Simulation summary

| formula | space group | case | functional | remark | ΔE_sub [eV] |
|---|---|---|---|---|---|
| YV6Sn6 | P6/mmm, No. 191 | Ga incorporated on the Sn sublattice (6-fold site), 1-in-18 replacement | r²SCAN+SOC | - | -0.14 |
| Ga3AlNP3 | Pmm2, No. 25 | In incorporated on the Al sublattice, 1-in-4 replacement | DFT-HSE06 | - | 1.19 |
| Ba2MnO3 | C2/c, No. 15 | Rb incorporated on the Ba sublattice (site 2 of 2), 1-in-8 replacement | DFT-PBEsol | not the ground state | 1.52 |
| CdZn3Te4 | P-4m2, No. 115 | Bi incorporated on the Te sublattice (next to 2 Cd and 2 Zn), 1-in-16 replacement | MACE-MPA-0 (machine-learned potential) | - | 1.43 |
| TiAl2 | I41/amd | Zn substituting for Ti, 1 in 8 | DFT-HSE06 | - | 1.84 |
| Pb3Sn3SeTe5 | P2/m, No. 10 | In incorporated on the Pb sublattice (next to 6 Te), 1-in-6 replacement | DFT-PBEsol | - | 0.31 |
| Hf4FeP | P4/mcc | C substituting for P, 1 in 4 | DFT-PBEsol | - | 2.92 |
| TaNb2WS8 | R3m | Se substituting for S (site 5 of 8), 1 in 24 | PET-OMAD-S (machine-learned potential) | doubtful: it includes the strain energy of another functional's geometry | 0.46 |